DFT results

| Crystal | Case | Theory | Computed E_gap [eV] |
|---|---|---|---|
| LiBiBr4 | nanosheet, -0.5% biaxial strain in its plane | LDA+SOC | 2.02 |